Calculated properties

| compound | space group | system | theory | remark | result |
|---|---|---|---|---|---|
| SrGa₁₂O₁₉ (strontium hexagallate) | P6₃/mmc | - | DFT-r2SCAN | - | net magnetic moment 0.00 μB per atom |
| Mg₂In₂Se₅ | Pm | - | r2SCAN+rVV10 | - | net magnetic moment 0.00 μB per atom |
| CaLa2ZrO6 | P21/c | (112) surface | DFT-r2SCAN | - | adsorption energy of whole H2 in r2SCAN -0.16 eV |
| Nb2Mo2O11 | P-1 | interstitial Cu | DFT-r2SCAN | may include the filling of a band | binding energy of one added Cu atom -1.02 eV |
| KPtGa₆ | P4/mmm | (001) face | DFT-PBEsol | - | surface energy 0.77 J/m² |
| Ag₂Ga | P6̄2m | - | DFT-r2SCAN | - | calculated band gap 0.00 eV |
| Ti4As3 | I-43d | - | DFT-r2SCAN | - | bulk modulus 141 GPa |
| Zn₂SiS₄ | C222₁ | point defect V(Zn)⁰ | DFT-r2SCAN | - | change of the net moment by a vacancy 0.00 μB |
| Pb₁₂Ti₁₀NbTcO₃₆ | Fmm2 | - | DFT-r2SCAN | - | volume 13.4 Å³ per atom |
| Ir₃AuSn₄ | P2₁/c | - | DFT-r2SCAN | - | density 12.89 g/cm³; energy above competing phases 6 meV/atom; cohesive energy 4.96 eV/atom; states at Fermi level 0.35 per eV per atom |
| Yb₂NiCdSn₂ | Pmc2₁ | - | DFT-r2SCAN | - | calculated band gap 0.00 eV |
| FeCo2BeSi2 | Cmmm | (010) surface | DFT-r2SCAN | - | work function 4.94 eV |
| ScNi4Si | Cmmm | (201) surface, no spin | DFT-PBEsol | - | surface energy 2.24 J/m² |
| YGe15Si2 | P-3m1 | - | DFT-PBEsol | - | net magnetic moment 0.00 μB per atom |
| LiSr8Cu3(AsO4)7(SO4) | P1 | - | r2SCAN+U | - | shear modulus 19 GPa; Young's modulus 51 GPa |
| ThNH | P4/nmm | point defect V(N)⁰ | DFT-r2SCAN | - | change of the net moment by a vacancy 0.00 μB |
| ordered Ba₀.₅Ca₀.₅O | R3̄m | - | DFT-r2SCAN | - | shear modulus 49 GPa; Young's modulus 125 GPa |
| Sr2NdCu2O7 | I4/mmm | - | DFT-r2SCAN | 4f moments left out | largest atomic moment 0.33 μB; magnetisation 0.00 T; size of the spin polarisation at Fermi level 0.00 %; lead of parallel spins over the best other order -15.5 meV per magnetic atom |
| Y₂BiGaO₇ | P1̄ | - | DFT-r2SCAN | with spin-orbit coupling | energy above competing phases 41 meV/atom |
| Li4Pb | I4/m | - | r2SCAN+rVV10 | - | density 4.18 g/cm³; energy above competing phases 18 meV/atom; cohesive energy 2.25 eV/atom; states at Fermi level 0.15 per eV per atom |
| Nb4SiC3 | P63/mmc | - | DFT-r2SCAN | - | calculated band gap 0.00 eV |
| Mo₂CdB₂ | I4̄m2 | - | DFT-r2SCAN | - | density 8.69 g/cm³; cohesive energy 5.27 eV/atom; states at Fermi level 0.32 per eV per atom |
| RaTiO₃ | R3m | - | r2SCAN+rVV10 | - | energy above competing phases -34 meV/atom |
| HfNiP | Pnma | - | DFT-r2SCAN | - | volume 13.7 Å³ per atom |
| BaMg₂Bi₂ | I4/mmm | - | r2SCAN+rVV10 | - | net magnetic moment 0.00 μB per atom |
| LiMg₇Hg₂₃BS₃₂ | Cm | - | HSEsol | - | density 6.39 g/cm³; energy above competing phases 36 meV/atom |
| PdSiS | Pca2₁ | point defect Hᵢ | the study of a defect (r2SCAN+rVV10, against HSE06's band edges) | - | defect's formation energy in mid-gap, under the growth that favours it 1.23 eV |
| Nd₂SiO₅ (neodymium oxyorthosilicate) | C2/c | (201̄) face | DFT-r2SCAN | 4f levels left out | ionization potential 6.21 eV |
| famatinite Cu3SbS4 | I-42m | (102) surface | DFT-r2SCAN | - | work function 5.38 eV |
| Cs₂PbW₃O₁₂ | P2₁3 | - | DFT-r2SCAN | - | energy of a vacancy of O in a face -0.62 eV |
| LiMg₄RhF₁₂ | Cmm2 | - | DFT-r2SCAN | - | shear modulus 45 GPa; Young's modulus 117 GPa |
| Li₂IrO₃ (lithium iridate) | C2/c | - | DFT-r2SCAN | - | density 7.95 g/cm³; energy above competing phases -3 meV/atom; cohesive energy 4.69 eV/atom |